Q: What does DFT-r2SCAN give for Zr on Al's site in InAl3P4 (space group P-43m) (an ordered alloy)?
A: The d_NN(Zr–P) at q = +1 is 2.53 angstrom, the Zr displacement from the ideal lattice site, charge state +1 is 0.02 angstrom, the d_NN(Zr–P) at q = 0 is 2.54 angstrom and the Zr displacement from the ideal lattice site, charge state 0 is 0.01 angstrom.

Task: estimate the DD-RSH-CAM result for zirconium at the gallium position in ordered Ga0.25Al0.75P (space group P-43m, cubic) (ordered alloy).
Answer: d_NN(Zr–P) at q = +1 2.51 angstrom, Zr displacement from the ideal lattice site, charge state +1 0.02 angstrom, d_NN(Zr–P) at q = 0 2.53 angstrom and Zr displacement from the ideal lattice site, charge state 0 0.01 angstrom